First-principles data

Compound	System	Method	Remark	Result
formation of CH$_2$C* and C2* from CH$_2$CCC* on the Ni/Si-terminated (111) facet of NiSi already carrying 13.0 Si adatoms per nm²	simulation cell of 1.16 nm² in the surface plane	rev-vdW-DF2	not checked against measurements; the surface itself rearranges	reaction energy for separately adsorbed reactants and products 0.32 eV
Si(100)-(2×1) with two Cl per dimer, one on each dimer atom	reaction Cl* + SiH3Cl → H* + SiH2Cl2, lateral cell area: 1.18 nm²	rev-vdW-DF2//r2SCAN+rVV10	not checked against measurements	E(adsorbed products) − E(separated reactants) -0.33 eV; E(separated products) − E(separated reactants) -0.07 eV; by-product desorption energy 0.26 eV
amorphous SiO2 with 4.1 OH per nm²	reaction Ru(tmm)(CO)3 → Ru(tmm)(CO)2* + CO (Ru(tmm)(CO)3 = tricarbonyl(trimethylenemethane)ruthenium) at a full inhibitor layer of butanoic acid (bound by nPrCOOH + OH* → C4H7O2* + H2O; 3.4 per nm²), 1.45 nm² cell	rev-vdW-DF2//r2SCAN+rVV10	not checked against measurements; one patch of a glass that a learned potential made; the slab has a lower form	E(adsorbed products) − E(separated reactants) 1.41 eV
fluorinated alpha-Al$_2$O$_3$(0001), 15.3 F/nm²	ligand transfer F* + AlCl(CH3)2 → Cl* + AlF(CH3)2, which hands Cl to a top Al atom (originally bonded to 3 O and 3 F; already with 2 Cl in place of as many F), lateral cell area of 1.37 nm²	r2SCAN+rVV10	not checked against measurements; a state may be metastable	ΔE$_{rxn}$ (separated reactants → separated products, lowest-energy surface configuration found) 1.22 eV
MoOCl$_3$* + Zn* -> MoOCl$_2$* + ZnCl* on Mo (110)	-	rev-vdW-DF2	this method puts whole depositions too far uphill	reaction energy for separately adsorbed reactants and products 0.28 eV
decomposition of surface-bound CH$_3$C(CH$_2$)NH$_2$ to surface-bound CH$_3$C(CH)NH$_2$ and hydrogen adatom on Co(0001)	-	RPBE//rev-vdW-DF2	not checked against measurements	reaction energy for separately adsorbed reactants and products -0.13 eV
surface reaction Ru(CH$_3$C(CH)CHC(CH$_2$)CH$_3$)_ads → Ru_ads + CH$_3$C(CH)CHC(CH$_2$)CH$_3$_ads on Ru(10$\bar{1}$5)	-	optB88-vdW//rev-vdW-DF2	this method puts whole depositions too far uphill	reaction energy for separately adsorbed reactants and products 0.65 eV
surface reaction Rh(CF$_3$C(O)CC(CF$_3$)O)_ads → Rh_ads + CF$_3$C(O)CC(CF$_3$)O_ads on Rh(111)	-	rev-vdW-DF2	this method puts whole depositions too far uphill	reaction energy for separately adsorbed reactants and products 0.36 eV
reaction Sc(CH3C(O)CHC(CH2)O)(acac)* → Sc(acac)* + CH3C(O)CHC(CH2)O* on Al/Sc-terminated Al3Sc(111)	acac: acetylacetonate	RPBE//rev-vdW-DF2	this method puts whole depositions too far uphill	reaction energy for separately adsorbed reactants and products 0.25 eV
otherwise clean GaN(10$\bar{1}$0) under +3.0% in-plane strain	reaction CH3* + H* → CH4(g) (recombinative desorption) at two bonded surface atoms (Ga-CH3 and N-H), 1.40 nm² slab cell	ωB97M-V//r2SCAN+rVV10	not checked against measurements	ΔE to the non-interacting products (reaction energy) 1.68 eV; reaction energy with products still adsorbed 1.41 eV; product desorption energy 0.27 eV
*CH$_3$CHCHC → *CH$_2$CHCHC + *H on NbSi$_2$(10$\bar{1}$2) (Si-terminated)	-	r2SCAN+rVV10//rev-vdW-DF2	not checked against measurements	reaction energy for separately adsorbed reactants and products 0.24 eV
NHNH_ad → 2 NH_ad on Ir(111)	-	rev-vdW-DF2	not checked against measurements	reaction energy for separately adsorbed reactants and products -1.52 eV